Computed values

carborundum [F-43m], B substituting for Si at the (110) antiphase boundary, after a lateral shift from the ideal structure, charge state -1 | r2SCAN (remark: not checked against measurements; the reference site may not be converged) | E_seg at the site nearest the fault plane, negative for binding: -0.657 eV
elemental ruthenium [Fm-3m], Al substituting for Ru at an intrinsic stacking fault (ISF) on (111) | RPBE on rescaled r2SCAN geometries (VASP) (remark: not checked against measurements; the reference site may not be converged) | E_seg at the site nearest the fault plane, negative for binding: 0.294 eV | ΔE_seg (most favorable site near the fault, negative = segregation favored): -0.076 eV
Cu [Fm-3m], Rh on Cu's site at the top of the slip by 1/6[11-2] on (111) | r2SCAN (remark: not checked against measurements) | E_seg at the site nearest the fault plane, negative for binding: -0.003 eV | ΔE_seg (most favorable site near the fault, negative = segregation favored): -0.008 eV | Δγ per 1% of sites (dilute random solution estimate): 0.0 mJ/m²
iridium [Fm-3m], Rh solute atom at an Ir lattice site, coherent TB on (111), | PBEsol on r2SCAN geometries (remark: not checked against measurements) | E_seg at the site nearest the fault plane, negative for binding: -0.038 eV
Al [Fm-3m], interstitial B at the intrinsic stacking fault on (111) | RPBE on rescaled r2SCAN geometries (VASP) (remark: not checked against measurements) | segregation energy at the lowest-energy site in the fault (negative = bound): -0.431 eV
platinum [Fm-3m], Sn_Pt at the unstable stacking fault along the 1/6[11-2] slip path on (111) | RPBE on r2SCAN geometries (remark: not checked against measurements) | E_seg at the site nearest the fault plane, negative for binding: -0.137 eV
molybdenum [Im-3m], Si solute atom at an Mo lattice site, coherent TB on (112), | RPBE on r2SCAN geometries (remark: not checked against measurements) | E_seg at the site nearest the fault plane, negative for binding: -0.006 eV | ΔE_seg (most favorable site near the fault, negative = segregation favored): -0.174 eV
osmium [P63/mmc], (0001) intrinsic stacking fault of type I2 with an H interstitial | PBEsol on r2SCAN geometries (remark: not checked against measurements) | segregation energy at the lowest-energy site in the fault (negative = bound): -0.228 eV
wolfram [Im-3m], As_W at the unstable stacking fault along the 1/2[1-11] slip path on (110) | r2SCAN (remark: not checked against measurements) | E_seg at the site nearest the fault plane, negative for binding: -1.269 eV | Δγ per 1% of sites (dilute random solution estimate): -58.1 mJ/m²
Co/Si-terminated CoSi(100) with one Si atom 3.0 Å below the surface replaced by Ta | BEEF-vdW on rescaled rev-vdW-DF2 geometries (remark: the same calculation in rev-vdW-DF2 missed its lab check on pure metals) | segregation energy relative to the equivalent site 4.4 Å below the surface (negative if this site is favored): -0.07 eV
scandium trialuminide [Pm-3m], Ge solute atom at an Al lattice site, coherent TB on (111),, twin and matrix are mirror images | r2SCAN (VASP) (remark: not checked against measurements) | E_seg at the site nearest the fault plane, negative for binding: -0.110 eV
aluminium nitride [P63mc], C replacing N at the I2 fault, (0001) plane,, q = -1 | HSE06 on r2SCAN geometries (remark: not checked against measurements) | dopant segregation energy at the site closest to the fault plane, taken from the side of the polar fault with the lower dopant energy, negative values meaning segregation is favored: 0.296 eV | dopant segregation energy at the most favorable site near the fault, taken from the side of the polar fault with the lower dopant energy, negative values meaning segregation is favored: 0.001 eV
nickel monoaluminide [Pm-3m], Mo substituting for Al at the (110) antiphase boundary, displacement vector 1/2[1-11], after lateral displacement from the ideal structure | PBEsol on r2SCAN geometries (remark: not checked against measurements) | E_seg at the site nearest the fault plane, negative for binding: -0.341 eV
ruthenium monoaluminide [Pm-3m], V substituting for Al at the (110) antiphase boundary, displacement vector 1/2[1-11], after lateral displacement from the ideal structure | r2SCAN (remark: not checked against measurements) | E_seg at the site nearest the fault plane, negative for binding: 0.076 eV | ΔE_seg (most favorable site near the fault, negative = segregation favored): 0.017 eV
gallium monophosphide [F-43m], In solute atom at an Ga lattice site, coherent TB on (111),, rotational twin, charge state 0 | r2SCAN (VASP) (remark: not checked against measurements) | E_seg at the site nearest the fault plane, negative for binding: -0.028 eV
GaN [P63mc], O on N's site at the prismatic stacking fault on (11-20), with a shift of 1/2[1-101], charge +1 | HSE06 on r2SCAN geometries (remark: not checked against measurements) | E_seg at the site nearest the fault plane, negative for binding: -0.326 eV
gallium monoarsenide [F-43m], substitutional Si on the As site at the (111) extrinsic stacking fault, q = -1 | HSE06 on r2SCAN geometries (VASP) (remark: not checked against measurements; uncertain by about 0.005 eV from the potential step across the fault) | dopant segregation energy at the site closest to the fault plane, taken from the side of the polar fault with the lower dopant energy, negative values meaning segregation is favored: 0.008 eV | dopant segregation energy at the most favorable site near the fault, taken from the side of the polar fault with the lower dopant energy, negative values meaning segregation is favored: 0.005 eV
metallic silver [Fm-3m], substitutional V on the Ag site at the maximum of the generalized stacking fault energy (GSFE) curve for 1/6[11-2] slip on the (111) plane | r2SCAN (remark: not checked against measurements) | E_seg at the site nearest the fault plane, negative for binding: 0.032 eV | ΔE_seg (most favorable site near the fault, negative = segregation favored): 0.001 eV | Δγ per 1% of sites (dilute random solution estimate): 1.6 mJ/m²
indium monoarsenide [F-43m], Sb substituting for In at an intrinsic stacking fault (ISF) on (111), q = 0 | PBEsol on rescaled r2SCAN geometries (VASP) (remark: not checked against measurements) | E_seg at the site nearest the fault plane, negative for binding: -0.071 eV
elemental silicon [Fd-3m], Tl substituting for Si at an intrinsic stacking fault (ISF) on (111), q = -1 | PBEsol on rescaled r2SCAN geometries (VASP) (remark: not checked against measurements) | E_seg at the site nearest the fault plane, negative for binding: -0.110 eV
zinc monoxide [P63mc], F_O at the (0001) I1 stacking fault, q = +1 | HSE06 on r2SCAN geometries (remark: not checked against measurements) | dopant segregation energy at the site closest to the fault plane, taken from the side of the polar fault with the lower dopant energy, negative values meaning segregation is favored: 0.057 eV | dopant segregation energy at the most favorable site near the fault, taken from the side of the polar fault with the lower dopant energy, negative values meaning segregation is favored: -0.007 eV
germanium [Fd-3m], Bi solute atom at an Ge lattice site, coherent TB on (111),, q = +1 | r2SCAN (VASP) (remark: not checked against measurements) | E_seg at the site nearest the fault plane, negative for binding: -0.073 eV
F in place of one Ti atom in the top plane of the Si/Ti-terminated C54-TiSi2(131) surface, indexed with a < b < c, F off-site after relaxation | RPBE on rescaled rev-vdW-DF2 geometries (remark: the same calculation in rev-vdW-DF2 missed its lab check on pure metals; metastable, as the impurity lies lower away from the site; reference state: a host atom moved far off its site) | segregation energy relative to the equivalent site 4.6 Å below the surface (negative if this site is favored): -3.61 eV
one Br-for-Si substitution 1.5 Å deep in IrSi(011) with Si termination, crystal axes b, a, c in order of increasing length | BEEF-vdW on rescaled rev-vdW-DF2 geometries (remark: the same calculation in rev-vdW-DF2 missed its lab check on pure metals; metastable, as the impurity lies over 1 eV lower away from the site; reference state: a whole plane shifted sideways, so it may depend on the slab's size) | segregation energy relative to the equivalent site 4.5 Å below the surface (negative if this site is favored): -0.01 eV